First-principles data

According to r²SCAN+D4, with independent particles, Ta<sub>2</sub>Nb<sub>2</sub>C<sub>3</sub>S<sub>2</sub> (R3m, rhombohedral) has an Im(ñ) of the film at 248 nm of 2.12 and a film n at 248 nm of 2.66. At the r²SCAN, with independent particles level, ScHfAu<sub>4</sub> (P4/mmm, tetragonal) shows an Im(ñ) of the film at 248 nm of 2.18 and a film n at 248 nm of 2.73. According to r²SCAN with the gap of HSE06, with independent particles, BaBi<sub>3</sub>O<sub>4</sub>SeCl (P4/nmm, tetragonal) has an Im(ñ) of the film at 248 nm of 1.55 and a film n at 248 nm of 2.34. At the r²SCAN, with independent particles level, BaOs<sub>2</sub>B<sub>2</sub> (I4/mmm, tetragonal) shows an Im(ñ) of the film at 248 nm of 1.76 and a film n at 248 nm of 2.49. At the r²SCAN+rVV10 with the gap of HSE06, with independent particles level, PtS (P42/mmc) shows an Im(ñ) of the film at 248 nm of 2.33 and a film n at 248 nm of 2.53. At the r²SCAN+rVV10 with the gap of HSE06, with independent particles level, LiGaTe<sub>2</sub> (P3m1, trigonal) shows an Im(ñ) of the film at 248 nm of 1.45 and a film n at 248 nm of 2.34. According to r²SCAN, with independent particles, PbLaBi<sub>3</sub>Nb<sub>2</sub>O<sub>11</sub>Te (C2/m, monoclinic) has an Im(ñ) of the film at 248 nm of 1.45 and a film n at 248 nm of 2.57. At the r²SCAN with the gap of HSE06, with independent particles level, Cu<sub>4</sub>Si<sub>2</sub>SeS<sub>5</sub> (P1, triclinic) shows an Im(ñ) of the film at 248 nm of 1.56 and a film n at 248 nm of 2.79. According to r²SCAN+rVV10 with the gap of HSE06, with independent particles, Ti<sub>4</sub>V<sub>2</sub>O<sub>13</sub> (C2/c, monoclinic) has an Im(ñ) of the film at 248 nm of 1.74 and a film n at 248 nm of 2.94. At the r²SCAN, with independent particles level, MnAl12 (Im-3) shows an Im(ñ) of the film at 248 nm of 3.25 and a film n at 248 nm of 0.67. According to r²SCAN with the gap of HSE06, with independent particles, Ag<sub>4</sub>Cd<sub>4</sub>Ga<sub>3</sub>AlTe<sub>6</sub>Se<sub>6</sub> (P1, triclinic) has an Im(ñ) of the film at 248 nm of 1.60 and a film n at 248 nm of 2.79. According to r²SCAN, with independent particles, Sr<sub>3</sub>La<sub>3</sub>Bi<sub>2</sub>Se<sub>4</sub> (P-3m1, trigonal) has an Im(ñ) of the film at 248 nm of 1.53 and a film n at 248 nm of 2.44. According to r²SCAN, with independent particles, PbPdO2 (Imma) has an Im(ñ) of the film at 248 nm of 2.05 and a film n at 248 nm of 2.55. At the r²SCAN with the gap of HSE06, with independent particles level, AgCd<sub>2</sub>Te<sub>2</sub>I (Cmc2<sub>1</sub>, orthorhombic) shows an Im(ñ) of the film at 248 nm of 1.54 and a film n at 248 nm of 2.31. According to r²SCAN with the gap of HSE06, with independent particles, SrLa<sub>5</sub>BiSe<sub>7</sub> (P1, triclinic) has an Im(ñ) of the film at 248 nm of 1.92 and a film n at 248 nm of 2.60. According to r²SCAN with the gap of HSE06, with independent particles, Ta<sub>2</sub>NbN<sub>5</sub> (Cmcm, orthorhombic) has an Im(ñ) of the film at 248 nm of 1.88 and a film n at 248 nm of 2.84. According to r²SCAN with the gap of HSE06, with independent particles, Ba<sub>2</sub>BiAlTe<sub>3</sub>Se<sub>2</sub> (Pnma, orthorhombic) has an Im(ñ) of the film at 248 nm of 1.72 and a film n at 248 nm of 2.76. According to r²SCAN+rVV10 with the gap of HSE06, with independent particles, Ti<sub>2</sub>VO<sub>6</sub> (P4<sub>2</sub>/mnm, tetragonal) has an Im(ñ) of the film at 248 nm of 1.03 and a film n at 248 nm of 3.36. At the r²SCAN with the gap of HSE06, with independent particles level, Au3Si4P4H (Cmc21) shows an Im(ñ) of the film at 248 nm of 2.73 and a film n at 248 nm of 3.29. At the r²SCAN, with independent particles level, Bi<sub>3</sub>Rh<sub>3</sub>O<sub>11</sub> (P-3m1, trigonal) shows an Im(ñ) of the film at 248 nm of 1.94 and a film n at 248 nm of 2.65. At the r²SCAN with the gap of HSE06, with independent particles level, In3AlSe4 (P3m1) shows an Im(ñ) of the film at 248 nm of 1.99 and a film n at 248 nm of 2.83. According to r²SCAN, with independent particles, TaNbO<sub>2</sub> (R-3m, rhombohedral) has an Im(ñ) of the film at 248 nm of 1.36 and a film n at 248 nm of 1.83. At the r²SCAN with the gap of HSE06, with independent particles level, cubic BaTiO3 (Pm-3m) shows an Im(ñ) of the film at 248 nm of 1.03 and a film n at 248 nm of 2.93. At the r²SCAN with the gap of HSE06, with independent particles level, Bi<sub>2</sub>Pt<sub>2</sub>O<sub>7</sub> pyrochlore shows an Im(ñ) of the film at 248 nm of 1.37 and a film n at 248 nm of 3.35. According to r²SCAN, with independent particles, Re<sub>3</sub>Ru<sub>2</sub>OsB<sub>9</sub> (P3m1, trigonal) has an Im(ñ) of the film at 248 nm of 2.32 and a film n at 248 nm of 3.05. At the r²SCAN+U with the gap of HSE06, with independent particles level, VMoO<sub>5</sub>F (P2<sub>1</sub>, monoclinic) shows an Im(ñ) of the film at 248 nm of 1.37 and a film n at 248 nm of 2.90. At the r²SCAN, with independent particles level, Re<sub>3</sub>TcRu<sub>2</sub>B<sub>9</sub> (P3m1, trigonal) shows an Im(ñ) of the film at 248 nm of 2.27 and a film n at 248 nm of 3.02. At the r²SCAN, with independent particles level, MgV<sub>2</sub>N<sub>3</sub> (P6<sub>3</sub>/mcm, hexagonal) shows an Im(ñ) of the film at 248 nm of 2.01 and a film n at 248 nm of 2.71. At the r²SCAN+rVV10, with independent particles level, In<sub>4</sub>SnBi<sub>4</sub> (I4/m, tetragonal) shows an Im(ñ) of the film at 248 nm of 2.71 and a film n at 248 nm of 0.51. According to r²SCAN, with independent particles, AlTiN<sub>2</sub> (R-3m, rhombohedral) has an Im(ñ) of the film at 248 nm of 0.62 and a film n at 248 nm of 2.78. According to r²SCAN with the gap of HSE06, with independent particles, Bi<sub>4</sub>GeO<sub>7</sub>Te (Pmc2<sub>1</sub>, orthorhombic) has an Im(ñ) of the film at 248 nm of 1.87 and a film n at 248 nm of 2.45.